Calculated properties

At the RPBE//r2SCAN+rVV10 level, the reaction O-H* + GaMe3 → O-GaMe2* + CH4 (first ligand exchange) on Si(100)-(2×1) with each dimer carrying OH on one atom and H on the other, OH always on the same side of the row (surface supercell of 1.18 nm²) (remark: not checked against measurements; includes a rearrangement after desorption) shows an energy cost of desorbing the gaseous product from the surface of -0.29 eV.
At the HSE06-D3(BJ)//r2SCAN+rVV10 level, the ligand transfer F* + SiHCl(CH3)2 → Cl* + SiHF(CH3)2, which hands Cl to a top La atom (originally bonded to 9 F) on LaF3(0001) (cell area 1.33 nm²) (remark: not checked against measurements; includes a rearrangement after desorption) shows a desorption energy of the gaseous reaction product of -0.16 eV.
According to rev-vdW-DF2//r2SCAN+rVV10, the reaction O-H* + Ta(NtBu)(NEt2)3 → O-Ta(NtBu)(NEt2)2* + HNEt2 (first ligand exchange) on hydroxylated hexagonal La2O3(0001), with 10.0 OH per nm² (1.20 nm² cell) (remark: not checked against measurements; includes a rearrangement after desorption) has an energy cost of desorbing the gaseous product from the surface of -0.62 eV.
At the rev-vdW-DF2//r2SCAN+rVV10 level, the etch step *AsH2 + *AsH → *As + AsH3(g) (AsH3 forming from AsH2 and a neighbouring AsH; once the site has reacted with 3 HF) on bare In0.5Ga0.5As(110) (1.46 nm² cell) (remark: not checked against measurements; a better way to the gas may need less; the alloy is an ordered stand-in) shows a desorption energy of the gaseous reaction product of 0.62 eV.
According to r2SCAN+rVV10, the etch step *AlF + *F → AlF2(g) (the Al is an adatom, and takes F from the terrace) on Al(111) with 0.9 F per nm² on its terrace (1.10 nm² cell) (remark: not checked against measurements; the open-shell product is less sure) has a desorption energy of the gaseous reaction product of 2.28 eV.
According to ωB97M-V//r2SCAN+rVV10 with a CCSD(T) cluster correction, the etch step (*O)3Si(OH) + SF4(g) → (*O)3SiF + SF3(OH)(g) (SF4 replacing OH) on amorphous SiO2 surface bearing 4.1 OH per square nanometre (1.45 nm² cell, Si site starting with 1.59, 1.61, 1.64 and 1.65 Å bonds to O) (remark: not checked against measurements; a better way to the gas may need less; one patch of a glass that a learned potential made; one site of one small amorphous model; the surface is metastable, as it has a lower form) has a desorption energy of the gaseous reaction product of 0.20 eV.
At the rev-vdW-DF2//r2SCAN+rVV10 level, the reaction Ga(C2H5)3(g) + H* → Ga(C2H5)2* + C2H6(g) (exchange with a surface group; the molecule's C atom bonds to the surface group's H atom, and the rest of the molecule stays on the surface) at a surface P atom on H-covered, 2×2-reconstructed InP(001) surface (one H per dimer, 1.39 nm² cell) (remark: not checked against measurements; includes a rearrangement after desorption) shows an energy cost of desorbing the gaseous product from the surface of -0.14 eV.
At the r2SCAN+rVV10 level, the reaction O-H* + WF6 → O-WF5* + HF (first ligand exchange) on monoclinic HfO2(-111) ALD starting surface with 2.3 terminal hydroxyls and 2.3 bridging hydroxyls (OH) per nm² (surface supercell of 1.31 nm²) (remark: not checked against measurements; includes a rearrangement after desorption; other bonds change too) shows an energy cost of desorbing the gaseous product from the surface of 0.02 eV.
According to HSE06-D3(BJ)//r2SCAN+rVV10, the reaction SiH4(g) + Cl* → H* + SiH3Cl(g) (exchange with a surface group; the two bonds swap partners) at a surface Ge atom next to Ge on Cl-covered Si(001)-2×1 (2.36 nm² cell) (remark: not checked against measurements; includes a rearrangement after desorption; other bonds change too) has an energy cost of desorbing the gaseous product from the surface of -0.02 eV.
According to rev-vdW-DF2//r2SCAN+rVV10, the etch step *Ir + *OH + HCl(g) → *Ir-Cl + H2O(g) (HCl turning OH into H2O; once the site has reacted with 1 HCl) on Ir(111), with a quarter layer of O in fcc hollows (2×2) (cell area 1.02 nm²) (remark: not checked against measurements; a better way to the gas may need less) has a desorption energy of the gaseous reaction product of 0.91 eV.
According to optB88-vdW//r2SCAN+rVV10, the reaction Ru(cymene)(chd) → Ru(cymene)* + chd (Ru(cymene)(chd) = (1,3-cyclohexadiene)(p-cymene)ruthenium) on a-Al2O3 slab with 7.2 surface OH per nm² (supercell area of 1.11 nm²) (remark: not checked against measurements; one patch of a glass that a learned potential made; other bonds change too; the adsorbed product is no minimum; the slab has a lower form) has a reaction energy for desorption of the gaseous product of 1.06 eV.
At the rev-vdW-DF2//r2SCAN+rVV10 level, the etch step *Pt + *F → PtF(g) (the Pt is an adatom, and takes F from the terrace) on Pt(111) bearing 0.9 terrace F per nm² (cell area 1.07 nm²) (remark: not checked against measurements; its electronic state is in doubt; the open-shell product is less sure) shows a desorption energy of the gaseous reaction product of 4.67 eV.
At the RPBE//r2SCAN+rVV10 level, the reaction N-Ti(NMe2)3* + NH3 → N-Ti(NH2)(NMe2)2* + HNMe2 (co-reactant's ligand exchange; following N-H* + Ti(NMe2)4 → N-Ti(NMe2)3* + HNMe2; the grafted Ti is bonded to one NH of the surface) on β-Si3N4 (0001) surface with NH2 and NH densities of 6.0 and 6.0 nm⁻², respectively (surface supercell of 1.50 nm²) (remark: not checked against measurements; includes a rearrangement after desorption) shows an energy cost of desorbing the gaseous product from the surface of -1.14 eV.
According to RPBE//r2SCAN+rVV10, the etch step *RuCl2 + *Cl → RuCl3(g) (the Ru is an adatom, and takes Cl from the terrace) on Ru(0001) bearing 6.0 terrace Cl per nm² (cell area 1.01 nm²) (remark: not checked against measurements; the open-shell product is less sure; the product is barely a minimum) has a desorption energy of the gaseous reaction product of 2.04 eV.
According to rev-vdW-DF2//r2SCAN+rVV10, the etch step (*Ge)(*GeH)2GeH + HBr(g) → (*Ge)(*GeH)2GeBr + H2(g) (HBr replacing H) on (110)-oriented germanium in which every top surface atom carries one H atom (in-plane cell area of 1.36 nm²) (remark: not checked against measurements; includes a rearrangement after desorption) has an energy required to desorb the volatile reaction product of -0.60 eV.
According to r2SCAN+rVV10, the etch step *GaCl2 + *N + HF(g) + HF(g) → *GaCl2-F + *N-H + HF(g) (HF splitting its H-F bond over GaCl2 and N, with a second HF as the proton's relay) on GaN(0001), with three Cl for every four top Ga atoms (cell area 1.05 nm²) (remark: not checked against measurements; a better way to the gas may need less; other bonds change too; the polar slab has an unscreened field; the product isn't quite the equation's) has a desorption energy of the gaseous reaction product of 0.21 eV.